Computed values

- CaInAlSe4 (I-4), +2% biaxial strain in the (100) plane, other dimensions held: HSE theoretical band gap 3.1 eV
- SrGeF6 (strontium hexafluorogermanate) (#148): HSE theoretical band gap 8.7 eV
- SnIBr2 (#12), (001) in-plane biaxial strain of -1%: evGW0@r2SCAN theoretical band gap 4.4 eV
- PtSi (platinum silicide) (#12): r2SCAN+SOC theoretical band gap 0.0 eV; vs experiment: PtSi (B31, Pnma): band gap 0 eV (a metal, no gap)
- Mn2IrRu2PtAl2 (P-4m2), on the lattice of Mn2IrCo2PtAl2: HSEsol theoretical band gap 0.0 eV
- ordered Sc3Sn0.5Ge0.5S2 (#12), +1% [010] uniaxial strain: HSE theoretical band gap 0.0 eV
- Cu6NAsBi2 (#225): HSE theoretical band gap 0.0 eV
- RhMn4Ta5 (#123): HSE theoretical band gap 0.0 eV
- SnPb3S4 (#15): mBJ theoretical band gap 0.8 eV
- Ni2Co2Fe (#160), (0001) in-plane biaxial strain of -0.75%: HSE theoretical band gap 0.0 eV
- WHf4Se6Te4 (#156): HSE theoretical band gap 0.0 eV
- ordered PtS0.5Se0.5Te (#160): r²SCAN theoretical band gap 0.0 eV
- ZnGa2S4 (zinc thiogallate) (#227): HSE theoretical band gap 2.3 eV
- AgCN (silver cyanide) (#160), (11-20) in-plane biaxial strain of -1%: GW (G0W0@PBEsol) theoretical band gap 5.5 eV
- Zn3Mg3S5Se (#1), -1.2% [100] uniaxial strain: HSE theoretical band gap 3.7 eV
- WGaScO6 (#163): DD-RSH-CAM theoretical band gap 5.0 eV
- K3TeO3F3 (#146), (0001) in-plane biaxial strain of -1.5%: MS2 theoretical band gap 3.4 eV
- Sc7Ge2Te2 (#44), uniaxial [001] strain of +1.5%, laterally clamped: r²SCAN theoretical band gap 0.0 eV
- ordered Hf0.5Ti0.5MoSi2 (#25), external pressure of 6 GPa: GGA-PBEsol theoretical band gap 0.0 eV
- Fr2AsOF5 (#107), -2.4% [110] uniaxial strain: HISS theoretical band gap 6.1 eV
- Ni2RhIr5Zr8 (#8): HSE theoretical band gap 0.0 eV
- Hf2N2O (#12), (001) in-plane biaxial strain of -2%: HSE06@PBE theoretical band gap 3.1 eV
- nevskite (bismuth monoselenide), +1.5% [1-100] uniaxial strain: rVV10 theoretical band gap 0.0 eV
- Ga4In3SbAs6 (#8): HSE theoretical band gap 0.3 eV